## C vacancy with added H near the interface of nitrided SiO2 on the polar faces of 4H-SiC, 3.8 Å into 4H-SiC from interface 1, Si face (0001) of 4H-SiC against nitrided SiO2
HISS results
remark: one site in one model; the same calculation in HSE06 missed its lab check
position of the +3/+1 charge transition level relative to the valence-band maximum of 4H-SiC: 1.04 eV
position of the +1/0 charge transition level relative to the valence-band maximum of 4H-SiC: 2.20 eV

## interstitial C atom close to the interface between Al2O3 and 4H-SiC(0001), 4.0 Å into the amorphous Al2O3 from interface 2, the C face, (000-1), of 4H-SiC against Al2O3, bonded to 1 Al + 2 O at charge +2, bonded to 5 Al at charge -4
HSE results
remark: one site in one model; includes a wider rearrangement of the stack; not converged with the cell's size; this method missed its lab check
position of the +2/0 charge transition level relative to the valence-band maximum of 4H-SiC: 0.85 eV
thermodynamic charge-transition level ε(+2/0) below the conduction-band minimum of 4H-SiC: 2.29 eV
trap energy ET − EV for the +2/0 transition, with respect to the a-Al2O3 valence band: 2.93 eV
separation between the amorphous Al2O3 conduction-band edge and the +2/0 trap level, EC − Et: 2.51 eV